Calculated properties

RPBE//rev-vdW-DF2 predicts that the reaction cyclo[CH2CH2CH2CHCH2CH2CHCH]* → cod* + H* on Ir(211) (cod: 1,5-cyclooctadiene) has an activation barrier from the adsorbed reactant of 0.24 eV.
RPBE//rev-vdW-DF2 gives SiH<sub>2</sub>Cl<sub>2</sub> on Mo(110) (remark: the same calculation in rev-vdW-DF2 missed its lab check on binding energies; some starts fell apart, so it may be short-lived) a harmonic free energy of adsorption at 10 Pa (200 °C) of -0.44 eV, a harmonic free energy of adsorption at 10 Pa (300 °C) of -0.19 eV and a harmonic free energy of adsorption at 10 Pa (400 °C) of 0.07 eV.
r²SCAN gives a Zn atom (bonded to 4 O at 1.97 to 2.09 Å) in amorphous InZnO_x (In/Zn = 1/5) (defect-free, quenched sample 2) (remark: such values missed their lab check; a learned potential made the glass) a quadrupole coupling C_Q of ⁶⁷Zn of 21.2 MHz and a field-gradient asymmetry η of 0.49.
LAK gives H replacing O in the TiN(001) / a-HfO<sub>2</sub> / TiN(001) stack with 5.2 O atoms per nm² in excess (9.5 Å from the electrode's outer plane at interface 1, in the amorphous HfO2, at a site bonded to 4 Hf, 8.6×10¹³ per cm²) (remark: one site in one model; includes a wider rearrangement of the stack; not checked against measurements) a formation energy at the electrode's Fermi level (against H2 molecules and O2 molecules) of 4.24 eV.
optB88-vdW//rev-vdW-DF2 predicts that the reaction MoO2Cl2(g) + 5 SiH3N(CH3)2(g) → MoSi2(s) + 5 CH3NCH2(g) + SiCl2(g) + 2 SiO(g) + 10 H2(g) (remark: this method missed its lab check, putting depositions too far uphill) has an electronic reaction energy of 9.03 eV, a reaction free energy with each gas at 1 bar (200 °C) of 0.53 eV, a reaction free energy with each gas at 1 bar (300 °C) of -0.98 eV and a reaction free energy with each gas at 1 bar (400 °C) of -2.49 eV.
BEEF-vdW on rescaled rev-vdW-DF2 geometries gives a substitutional Co atom in the top layer of Ta(110) (remark: the same calculation in rev-vdW-DF2 missed its lab check on pure metals; a lower magnetic state may have been missed; reference state: a lower magnetic state may have been missed) a segregation energy (from the like site 4.6 Å deep, negative if this site is favored) of -0.29 eV.
DD-PBE0 on HSE06 geometries predicts that the carbon interstitial (C<sub>i</sub>) in zinc blende SiGe (F-43m) (an ordered alloy, charge +1, spin 1/2, about C2v symmetry, nucleus: C with 2 Si at 1.84 Å and 1 Ge at 1.88 Å, part of the defect and with the most spin) (remark: sensitive to the k-mesh) has a net spin on the atom (in its Voronoi cell) of 0.438 electrons.
HSE06 gives H substituting for S in free-standing monolayer 1T-PtS<sub>2</sub> (remark: such values missed their lab check) a transition level above valence band (+1/0) of 0.98 eV, a transition level below conduction band (+1/0) of 1.71 eV, a transition level relative to the vacuum level (+1/0) of -6.04 eV, a transition level above valence band (0/-1) of 1.78 eV, a transition level below conduction band (0/-1) of 0.91 eV and a transition level relative to the vacuum level (0/-1) of -5.24 eV.
RPBE ΔSCF on r²SCAN+rVV10 geometries gives a surface Al atom (bonded to 6 Ni and 2 Al, and to N of the adsorbate; 0.4 Å above the adsorbate-free surface's top heavy atom; one of 2 alike) beside intact adsorbed Zr(NMe2)4 on clean NiAl(110) surface (coverage 1.08 per nm²) (remark: its lab check passed, but had no case like this; its calibration, in a metal, may not carry over) a core-level Al 2p3/2 binding energy (from the Fermi level, calibrated to one measured line) of 72.67 eV.
harmonic transition-state theory on optB88-vdW//rev-vdW-DF2 gives *Al(C<sub>2</sub>H<sub>5</sub>)Cl<sub>2</sub> → *Al(C<sub>2</sub>H<sub>5</sub>)Cl + *Cl on the Al/Sc-terminated Al<sub>3</sub>Sc(111) facet (remark: the same calculation in rev-vdW-DF2 missed its lab check on barriers) a log10 of the forward rate constant in s⁻¹ (200 °C) of 11.9, a log10 of the forward rate constant in s⁻¹ (300 °C) of 12.1, a log10 of the forward rate constant in s⁻¹ (400 °C) of 12.2, a log10 of the backward rate constant in s⁻¹ (300 °C, per site at unit coverages) of 10.5 and a log10 of the reaction probability per collision from the gas (300 °C) of 0.0.
transition-state theory on RPBE with PBEsol's prefactor gives a single Pd adatom on W(211) (remark: the same calculation in r2SCAN+rVV10 missed its lab check on barriers) a rate per path of hopping in the second easiest direction (25 °C) of 0.025 s⁻¹, a rate per path of hopping in the second easiest direction (100 °C) of 15 s⁻¹, a rate per path of hopping in the second easiest direction (250 °C) of 21000 s⁻¹ and a rate per path of hopping in the second easiest direction (400 °C) of 1.1e+06 s⁻¹.
a collision-limit estimate on r²SCAN-D4//PBE0-D3(BJ) gives the gas-phase reaction BCl2(OEt) → BCl(OEt) + Cl (remark: not checked against measurements) a log10 of an upper bound on the high-pressure rate constant in s⁻¹ (200 °C) of -36.5, a log10 of an upper bound on the high-pressure rate constant in s⁻¹ (300 °C) of -27.1 and a log10 of an upper bound on the high-pressure rate constant in s⁻¹ (400 °C) of -20.5.
r²SCAN+rVV10 with PBEsol's Born charges and ε∞ predicts that rutile-structured TiO<sub>2</sub> ((100) film strained 50% of the way to the lattice of IrO2, space group Pnn2, the ideal rutile cell's axes, single domain at 0 K and fixed strain) (remark: this method missed its lab check; functionals give different space groups; the cell is polar, so this may be a frozen ferroelectric's response; undoped rutile TiO2 comes out much too soft) has a permittivity between fields of ±1 MV/cm (normal to the film) of 220, a polarization induced by 1 MV/cm (normal to the film) of 19.36 μC/cm² and an energy density stored at 1 MV/cm (normal to the film) of 10.66 J/cm³.
HSE06 (partly with r²SCAN force constants) + T-matrix and Boltzmann transport predicts that interstitial As in C (Fd-3m) (charge +2, 1 unpaired electron, no free-carrier scattering, 1e20 defects/cm³) (remark: the same calculation in r2SCAN missed its lab check on dopants that give free carriers; leaves out scattering by the defect's spin or reorientation; from a small supercell, whose images affect the defect strongly) has a reduction of the lattice thermal conductivity at 300 K of 84 % and an added thermal resistivity at 300 K of 2.0 m K/kW.
scalar-relativistic r²SCAN predicts that an isolated pair of neutral S and K atoms (lowest electronic state found, relative to the separate atoms) (remark: not checked against measurements) has an interaction energy (1.6 Å apart) of 6.863 eV, an interaction energy (1.8 Å apart) of 2.178 eV, an interaction energy (2 Å apart) of -0.413 eV and an interaction energy (2.2 Å apart) of -1.766 eV.
r²SCAN+rVV10 predicts that a surface Si atom (bonded to 3 Si, and to I of the adsorbate; 0.3 Å below the adsorbate-free surface's top heavy atom) beside reacted HI (split into I (on Si) and H (on Si)) on bare Si(100) p(2×2) surface with tilted dimers (coverage 0.85 per nm²) (remark: other products may be lower) has a shortest bond length Si-Si of 2.36 Å, a longest bond length Si-Si of 2.41 Å and a bond length Si-I (to the adsorbate) of 2.47 Å.
harmonic transition-state theory on optB88-vdW//rev-vdW-DF2 predicts that the reaction SiH3Cl* → SiH2Cl* + H* on Cu(111) (remark: the same calculation in rev-vdW-DF2 missed its lab check on barriers) has a log10 of the forward rate constant in s⁻¹ (200 °C) of 13.0, a log10 of the forward rate constant in s⁻¹ (300 °C) of 13.0, a log10 of the forward rate constant in s⁻¹ (400 °C) of 13.0, a log10 of the backward rate constant in s⁻¹ (300 °C, per site at unit coverages) of 9.0 and a log10 of the reaction probability per collision from the gas (300 °C) of -0.8.
transition-state theory on rev-vdW-DF2//r²SCAN+rVV10 predicts that tetrakis(dimethylamido)hafnium adsorbed on a full inhibitor layer of aniline (bound by aniline + OH* → C6H6N* + H2O; 4.3 per nm²), less one molecule per cell, on amorphous InGaZnO<sub>4</sub> surface with an OH density of 6.9 nm⁻² (1.16 nm² cell, gas at 10 Pa) (remark: not checked against measurements; one patch of a glass that a learned potential made; the slab has a lower form; with estimated vibrations) has a log10 of the equilibrium fractional coverage by the intact molecule, ignoring reactions (250 °C) of -8.3.
scalar-relativistic r²SCAN gives an isolated system of one neutral titanium atom and one neutral cadmium atom (lowest electronic state found, spin-unrestricted) an expectation value of S² (2.2 Å apart) of 6.01, an expectation value of S² (2.4 Å apart) of 6.01 and an expectation value of S² (2.6 Å apart) of 6.01.
r²SCAN ΔSCF on r²SCAN+rVV10 geometries gives a surface Ru atom (bonded to O, H and 9 Ru; 1.2 Å below the adsorbate-free surface's top heavy atom; one of 3 alike) beside intact adsorbed SiH(NMe2)3 on Ru(0001), with a quarter layer of O in hcp hollows (2×2) (coverage 0.99 per nm²) (remark: its lab check passed, but had no case like this; at best metastable, as a reacted form is lower) a core-level Ru 3d5/2 binding energy (from the Fermi level, calibrated to one measured line) of 279.94 eV, a core-level Ru 3d5/2 binding-energy shift (relative to the substrate's own line) of -0.05 eV, an initial-state part of the Ru 3d5/2 shift (relative to the substrate's own line) of 0.05 eV and a final-state (screening) part of the Ru 3d5/2 shift (relative to the substrate's own line) of -0.10 eV.
RPBE//rev-vdW-DF2 predicts that bond scission in SiH<sub>3</sub>SiHSiH<sub>3</sub>* giving SiH<sub>3</sub>SiH* and SiH<sub>3</sub>* on C49-TiSi<sub>2</sub>(021) terminated by Si atoms (lattice constants a < c < b) (remark: the saddle has no imaginary mode on a rigid slab) has an activation barrier from the adsorbed reactant of 0.42 eV.
HSE06 gives the tantalum interstitial (Ta<sub>i</sub>) in ferroelectric orthorhombic HfO<sub>2</sub> (in the lowest form on its migration path) (remark: depends on the cell's size; a rival form or path lies close; the supercell may bias an open shell's anisotropy; not checked against measurements) a lowest principal value of the elastic dipole (positive if it expands the crystal) (charge +2, Fermi level at the valence band top) of 19.0 eV, a middle principal value of the elastic dipole (positive if it expands the crystal) (charge +2, Fermi level at the valence band top) of 26.4 eV and a highest principal value of the elastic dipole (positive if it expands the crystal) (charge +2, Fermi level at the valence band top) of 29.7 eV.
r²SCAN+rVV10 predicts that the reaction O-[C3H9Si]* + Mo(NMe2)4 → O-Mo(NMe2)3* + [C3H9Si]NMe2 (Mo(NMe2)4 = tetrakis(dimethylamido)molybdenum) at a full inhibitor layer of (dimethylamino)trimethylsilane (bound by SiMe3(NMe2) + H* → SiC3H9* + C2H7N; 2.8 per nm²) on amorphous SiO2 with 4.1 OH per nm² (1.45 nm² cell) (remark: not checked against measurements; its electronic state is in doubt; one patch of a glass that a learned potential made; the slab has a lower form) has a reaction energy (from the separated reactants to the adsorbed products) of 1.14 eV.
rev-vdW-DF2 gives CCHCHC(O)CHC on Rh(111) a shortest bond from adsorbate C to surface Rh of 1.90 Å, a shortest bond from adsorbate O to surface Rh of 2.16 Å, a longest C-C bond length within the adsorbate of 1.50 Å and a C-O bond length within the adsorbate of 1.28 Å.
LAK on r²SCAN geometries predicts that an O atom (bonded to 4 Zn at 1.92 to 1.97 Å) in amorphous In-Zn oxide (In:Zn = 1:3) (defect-free, quenched sample 3) (remark: such values missed their lab check; a learned potential made the glass) has a quadrupole coupling C_Q of ¹⁷O of 1.23 MHz.
r²SCAN predicts that a molybdenum dopant on an indium site (MoIn) in c-In<sub>2</sub>O<sub>3</sub> (C2-symmetric In site, charge +3) has an on-site force constant of Mo (softest direction) of 32.1 eV/Å², an on-site force constant of Mo (intermediate direction) of 37.0 eV/Å² and an on-site force constant of Mo (stiffest direction) of 44.1 eV/Å².
CCSD(T)//ωB97X-D3(BJ) predicts that the gas-phase dissociative ionization e⁻ + BHMeCl → BMeCl + H⁺ + 2 e⁻ (remark: not checked against measurements) has a thermochemical threshold energy at 0 K of 18.04 eV.
PBEsol at r²SCAN's lattice predicts that a silicon–carbon defect pair (SiAl–CAl) in corundum (Al<sub>2</sub>O<sub>3</sub>) (charge 0, C3 symmetry) has a mean distance from C to 3 O neighbours (for the defect's C) of 1.495 Å and a mean distance from Si to 3 O neighbours (for the defect's Si) of 1.762 Å.
harmonic transition-state theory on RPBE//rev-vdW-DF2 gives the reaction Co(EtCp)* + H* → Co* + EtCpH* on Si-terminated CoSi2(111) (EtCpH: 1-ethylcyclopentadiene) (remark: the saddle is only one stage's, and another may be higher; DFT didn't follow the whole path; the saddle is mainly another motion than the bond's breaking) a log10 of the forward rate constant in s⁻¹ (200 °C, per site at unit coverages) of -5.6, a log10 of the forward rate constant in s⁻¹ (300 °C, per site at unit coverages) of -2.3, a log10 of the forward rate constant in s⁻¹ (400 °C, per site at unit coverages) of 0.0 and a log10 of the backward rate constant in s⁻¹ (300 °C, per site at unit coverages) of 10.6.
PBEsol on r²SCAN+rVV10 geometries predicts that a free-standing (001) slab of polar orthorhombic (Pca21) Hf<sub>0.5</sub>Zr<sub>0.5</sub>O<sub>2</sub> with 2 cation layers (polar axis c, Hf and Zr in alternate planes, with 1 × (F⁻ added on the positive face and O replaced by F on the negative face) per 26 Å² cell) (remark: not checked against measurements) has an energy of the crystal that it was cut from relative to the bulk monoclinic (P21/c) phase of 55.8 meV per cation.
transition-state theory on r²SCAN+rVV10 predicts that the reaction Ru(tmm)(CO)3 → Ru(tmm)(CO)2* + CO (Ru(tmm)(CO)3 = tricarbonyl(trimethylenemethane)ruthenium) at a full inhibitor layer of butylamine (bound by BuNH2 → C4H11N*; 1.7 per nm²), less one molecule per cell, on amorphous Si<sub>3</sub>N<sub>4</sub> with 4.3 NH<sub>2</sub> and 4.3 NH per 100 Å² of surface (1.16 nm² cell, gas at 10 Pa) (remark: not checked against measurements; its edge-sharing tetrahedra may be unusually reactive; one patch of a glass that a learned potential made; other bonds change too; the slab has a lower form; with estimated vibrations) has a Arrhenius activation energy of desorption of the gaseous product (250 °C) of 0.17 eV, a log10 of the prefactor of desorption of the gaseous product in s⁻¹ (250 °C) of 14.2 and a log10 of the rate constant of desorption of the gaseous product in s⁻¹ (250 °C) of 12.6.
ωB97X-D3(BJ) gives the pre-reactive complex for the protonolysis reaction ZnCl<sub>2</sub> + HCOOH → Zn(HCOO)Cl + HCl in the gas phase (singlet) a H-Cl distance (bond that the reaction forms) of 2.04 Å and a H-Cl Mayer bond order (bond that the reaction forms) of 0.17.